Calculated properties

a-Ge$_{42}$S$_{35}$Se$_{23}$ by r²SCAN with HSE06's shift (remark: a learned potential made the glass; this method failed a lab check: Tauc gap, between like materials) → calculated Tauc gap 1.437 eV
a-SiO$_2$-Al$_2$O$_3$-TiO$_2$ (molar ratio 74:15.6:10.4) by r²SCAN with HSE06's shift (remark: a learned potential made the glass) → calculated Tauc gap 4.695 eV, refractive index at 633 nm 1.559
a-Ge$_{40}$S$_{24}$Se$_{23}$As$_{13}$ by r²SCAN with HSE06's shift (remark: a learned potential made the glass; this method failed a lab check: Tauc gap, between like materials) → calculated Tauc gap 1.183 eV
amorphous Si54Al30Ca16 oxide by r²SCAN with HSE06's shift (remark: a learned potential made the glass) → calculated Tauc gap 6.596 eV, refractive index at 633 nm 1.554
a-SnO$_2$-ZrO$_2$-In$_2$O$_3$ (molar ratio 73.1:19.4:7.5) by r²SCAN with HSE06's shift (remark: a learned potential made the glass) → calculated Tauc gap 2.863 eV, refractive index at 633 nm 2.086
a-Te$_{63}$Sb$_{37}$ by r²SCAN with HSE06's shift (remark: a learned potential made the glass; this method failed a lab check: Tauc gap, between like materials) → calculated Tauc gap 0.666 eV
a-Se$_{91}$As$_9$ by r²SCAN with HSE06's shift (remark: a learned potential made the glass; this method failed a lab check: Tauc gap, between like materials) → calculated Tauc gap 1.556 eV
a-Si$_{0.65}$Al$_{0.3}$Ca$_{0.05}$O$_{0.69}$N$_{0.74}$ by r²SCAN with HSE06's shift (remark: a learned potential made the glass) → calculated Tauc gap 4.985 eV, refractive index at 633 nm 1.823